Computed values

CaPt2O4 (P42/mmc); r²SCAN; resistivity–mean free path product along the worst axis: 19.1 ×10⁻¹⁶ Ω m²; spin polarization P of the electric current: -9 %
Ag2CrCl6 (P-1); HSE06; max. abs. magnetic moment per Cr atom (within atomic spheres): 2.75 μB; max. abs. magnetic moment per Ag atom (within atomic spheres): 0.20 μB; max. abs. magnetic moment per Cl atom (within atomic spheres): 0.11 μB
Cs2ScBr5 (I4mm); r2SCAN+SOC; valence-band spin splitting: 0.00 meV; valence-band spin-splitting constant: 0.07 eV Å; spin-splitting energy ΔE (CB): 0.00 meV
Cs5Pt2At (I4/mcm); r²SCAN; distance to the convex hull: 30 meV atom⁻¹; D_calc: 5.63 g/cm3; formation energy with SOC: -0.403 eV/atom
C4HCl2NO2 (P21/c); r2SCAN+rVV10; mean net atomic charge of C from Bader analysis: 0.85 e; mean net atomic charge of H from Bader analysis: 0.55 e; mean net atomic charge of O from Bader analysis: -1.20 e; mean net atomic charge of N from Bader analysis: -1.34 e; mean net atomic charge of Cl from Bader analysis: -0.12 e
C13H15ClN2O6 (P21); r2SCAN+rVV10; mean net atomic charge of C from Bader analysis: 0.39 e; mean net atomic charge of H from Bader analysis: 0.13 e; mean net atomic charge of O from Bader analysis: -0.98 e; mean net atomic charge of N from Bader analysis: -0.51 e; mean net atomic charge of Cl from Bader analysis: -0.21 e
TlErTe2 (R-3m); HSE06 (remark: 4f levels left out); calculated minimum vertical gap between the valence and conduction bands: 2.01 eV; calculated band gap with SOC: 0.83 eV; calculated minimum direct band gap with spin-orbit coupling: 1.79 eV
C6H16AuBF4N4 (C2/c); r2SCAN+rVV10; density of states effective mass for electrons: 4.6 m₀; conduction-band effective DOS at room temperature: 2.4e+20 cm⁻³; energy separation between the two lowest conduction bands: 1.68 eV; effective mass of holes: 0.76 m₀; hole DOS mass m_dh: 4.4 m₀; valence band effective density of states N_v at room temperature: 2.4e+20 cm⁻³
Hf4ZnC2P (P-6m2); r²SCAN; centroid of the occupied P 3p PDOS (E_F = 0): -3.26 eV
NdCo2As2 (I4/mmm); r²SCAN; ε″ (interband, 3 eV): 10; ε″ (interband, 5 eV): 11
stannite Cu2MnSnS4 (I-42m); r²SCAN; principal component of the electric field gradient at the copper site: -0.71 ×10²¹ V/m²; EFG asymmetry parameter η at the Cu site: 0.03; Cu quadrupolar coupling magnitude: 3.79 MHz; highest nuclear quadrupole resonance frequency of copper: 1.89 MHz; principal component of the electric field gradient at the manganese site: 0.88 ×10²¹ V/m²; EFG asymmetry parameter η at the Mn site: 0.02
Li2Zr(PO4)2 (P-3); r²SCAN; conduction-band effective mass: 8.40 m₀